Computed values

Compound & System & Functional & Remark & Result \\
\hline
reaction of the F⁻ anion with TaO(OH)2–OTaO(OH)2 (model compound for Ta2O5) that cleaves the Ta–O linkage in water & explicit solvation by 3 further H2O, 1 mol dm⁻³ etchant, mechanism in which the metal first coordinates the new ligand & LC-ωPBE-D3(BJ)/SMD//B3LYP-D4 & this method missed its lab check; the metal has fewer neighbors than in many solids, so may react far more easily than its film; the metal may hold too few waters; ωB97M-V's barriers on metals are below measured ones; forms with a further bridge, which can be much lower, were left out & Δ‡G at 25 °C (greatest increase from the reactants or any preceding local minimum) 57.4 kJ mol⁻¹; log₁₀(k_TST/s⁻¹) per bond (25 °C, [etchant] = 1 M) 2.7 \\
Si-Si bond cleavage in SiHF2-SiH3 (a cluster model of silicon) by HF in aqueous solution & explicit solvation by 3 further H2O, 1 mol dm⁻³ etchant, by an associative mechanism & r2SCAN-D4/SMD//B3LYP-D4 & this method missed its lab check & Δ‡G at 25 °C (greatest increase from the reactants or any preceding local minimum) 69.1 kJ mol⁻¹; log₁₀(k_TST/s⁻¹) per bond (25 °C, [etchant] = 1 M) 0.7 \\
aqueous cleavage of the Si-O bond of Si(CH3)3-OSi(OH)3 (a cluster model of a silylated oxide or low-k film) by water (helped by NH3) & 3 additional explicit water molecules, 1 M etchant, associative pathway, not the lowest path found & LC-ωPBE-D3(BJ)/SMD//B3LYP-D4 & this method missed its lab check & Δ‡G at 25 °C (greatest increase from the reactants or any preceding local minimum) 101.2 kJ mol⁻¹ \\
aqueous Si-Ge scission with HF2⁻ as the etching species (Si(OH)3-GeH3 cluster for SiGe) & explicit solvation by 3 further H2O, 1 mol dm⁻³ etchant, by an associative mechanism & ωB97M-V/SMD//B3LYP-D4 & this method missed its lab check; ωB97M-V's barriers for Ge and SiGe are far above those from measured etch rates & Δ‡G at 25 °C (greatest increase from the reactants or any preceding local minimum) 40.2 kJ mol⁻¹; log₁₀(k_TST/s⁻¹) per bond (25 °C, [etchant] = 1 M) 5.7; log_10 of the per-bond second-order Eyring rate constant (M⁻¹ s⁻¹) at 25 °C in the dilute limit 5.7 \\
the aqueous cleavage of the Si-N bond of SiF3-NH2 (a cluster model of silicon nitride) by HF2⁻ & 3 further explicit waters, etchant at 1 mol/L, associative path & ωB97M-V/C-PCM//B3LYP-D4 & this method missed its lab check; another path, with a much lower barrier, may be taken instead; ωB97M-V's Si-N barriers are far below those from measured etch rates & Δ‡G at 25 °C (greatest increase from the reactants or any preceding local minimum) 36.2 kJ mol⁻¹; log₁₀(k_TST/s⁻¹) per bond (25 °C, [etchant] = 1 M) 6.4 \\
wet-etch step in which HF in water breaks the Hf-O bond of the HfO2 cluster model Hf(OH)3-OHf(OH)3 & explicit solvation by 3 further H2O, 1 mol dm⁻³ etchant, mechanism in which the metal first coordinates the new ligand & ωB97M-V/SMD//B3LYP-D4 & this method missed its lab check; the metal has fewer neighbors than in many solids, so may react far more easily than its film; the metal may hold too few waters; ωB97M-V's barriers on metals are below measured ones; forms with a further bridge, which can be much lower, were left out & Δ‡G at 25 °C (greatest increase from the reactants or any preceding local minimum) 58.2 kJ mol⁻¹; log₁₀(k_TST/s⁻¹) per bond (25 °C, [etchant] = 1 M) 2.6 \\
Si–N bond cleavage by aqueous HF2⁻ in the silicon nitride cluster model Si(NH2)3-N(SiH3)2 & explicit solvation by 3 further H2O, 1 mol dm⁻³ etchant, by an associative mechanism & ωB97M-V/C-PCM//B3LYP-D4 & this method missed its lab check; probably overstates the barrier, as another protonated group would leave first; ωB97M-V's Si-N barriers are far below those from measured etch rates & Δ‡G at 25 °C (greatest increase from the reactants or any preceding local minimum) 93.6 kJ mol⁻¹; log₁₀(k_TST/s⁻¹) per bond (25 °C, [etchant] = 1 M) -3.6 \\
the aqueous oxidation of the Si-Si bond of SiF3-Si(SiH3)3 (a cluster model of silicon) by HO2⁻ & 3 further explicit waters, etchant at 1 mol/L, multistep oxidation & r2SCAN-D4/SMD//B3LYP-D4 & this method missed its lab check & Δ‡G at 25 °C (greatest increase from the reactants or any preceding local minimum) 19.8 kJ mol⁻¹; log₁₀(k_TST/s⁻¹) per bond (25 °C, [etchant] = 1 M) 9.3 \\